Calculated properties

Calculations on neutral aluminum on the arsenic site (site 5 of 5) in trigonal In4Al2PAs5 in P3m1 (36-atom cell) with mBEEF (remark: doubtful) yield a net magnetic moment of the simulation cell (spin only) of 0.249 μ_B and a largest local magnetic moment (spin contribution) of 0.018 μ_B.
Calculations on Sb substituting for Os in OsBr4 in Cmmm (1 in 6) with mBEEF (remark: doubtful: the moment doesn't fit the electron count, so bands are partly filled on this k-mesh) yield a net magnetic moment of the simulation cell (spin only) of 2.334 μ_B and a largest local magnetic moment (spin contribution) of 1.415 μ_B.
With r2SCAN+rVV10, we obtain for neutral aluminum on the arsenic site (site 1 of 4) in tetragonal GaAl6As7 in I-4m2 (28-atom cell) (remark: doubtful: the moment doesn't fit the electron count, so bands are partly filled on this k-mesh) a net magnetic moment of the simulation cell (spin only) of 1 μ_B and a largest local magnetic moment (spin contribution) of 0.165 μ_B.
With PBEsol+SOC, we obtain for niobium substituting for selenium (site 1 of 2) in beta-SeO2 (1 in 8) a net magnetic moment of the simulation cell (spin only) of 0.997 μ_B, a largest local magnetic moment (spin contribution) of 0.699 μ_B and a maximum absolute local orbital moment of 0.024 μ_B.
With optPBE-vdW, we obtain for mercury substituting for sodium in rhombohedral NaAgF2 in R-3m (1 in 7) (remark: doubtful) a net magnetic moment of the simulation cell (spin only) of 0.409 μ_B and a largest local magnetic moment (spin contribution) of 0.122 μ_B.
Calculations on V substituting for Cd (site 3 of 3) in MgCd3Te4 in Pm (1 in 12) with r2SCAN meta-GGA yield a net magnetic moment of the simulation cell (spin only) of 3 μ_B and a largest local magnetic moment (spin contribution) of 2.677 μ_B.
Calculations on Ta substituting for Ce in a sheet of CeH2P2O6 (1 in 4) with PBEsol+SOC (remark: doubtful: the moment doesn't fit the electron count, so bands are partly filled on this k-mesh) yield a net magnetic moment of the simulation cell (spin only) of 0.788 μ_B, a largest local magnetic moment (spin contribution) of 0.269 μ_B and a maximum absolute local orbital moment of 0.276 μ_B.
With r2SCAN meta-GGA, we obtain for a neutral cobalt interstitial in tetragonal UCoGa5 in P4/mmm (28-atom cell) (remark: doubtful) a net magnetic moment of the simulation cell (spin only) of 10.43 μ_B.
Calculations on a neutral zinc vacancy in rhombohedral ScZnGaO4 in R3m (28-atom cell) with DFT (PBEsol) yield a net magnetic moment of the simulation cell (spin only) of 2 μ_B and a largest local magnetic moment (spin contribution) of 0.396 μ_B.
With r2SCAN+D4, we obtain for cadmium substituting for silicon in tetragonal Ba3SiO5 in I4/mcm (1 in 4) a net magnetic moment of the simulation cell (spin only) of 2 μ_B and a largest local magnetic moment (spin contribution) of 0.332 μ_B.
Calculations on a neutral cadmium vacancy (next to 4 S) in rhombohedral Cd6S4SeTe in R3 (24-atom cell) with r2SCAN meta-GGA (remark: doubtful: the moment doesn't fit the electron count, so bands are partly filled on this k-mesh) yield a net magnetic moment of the simulation cell (spin only) of 0.716 μ_B and a largest local magnetic moment (spin contribution) of 0.139 μ_B.
With r2SCAN meta-GGA, we obtain for a neutral La vacancy in LaZn3N3 in P63/mmc (42-atom cell) (remark: doubtful: the moment doesn't fit the electron count, so bands are partly filled on this k-mesh) a net magnetic moment of the simulation cell (spin only) of 1.136 μ_B and a largest local magnetic moment (spin contribution) of 0.132 μ_B.